First-principles data

Compound; Symmetry; Case; Theory; Remark; Valence band maximum below the vacuum level [eV]
cubic BN (110) surface; -; 9.0 Å film; HSE03; -; 7.43
ZrNCl; -; Br substituting for Cl in a sheet, 1 in 8; DFT-PBEsol; doubtful; 6.44
TaNbWSe4S2; -; ultrathin sheet; DFT-PBE; doubtful; 5.64
indium aluminum antimonide InAlSb2; #160; (11-20) surface plane, 4.5 Å film; PBE0@PBE; -; 5.65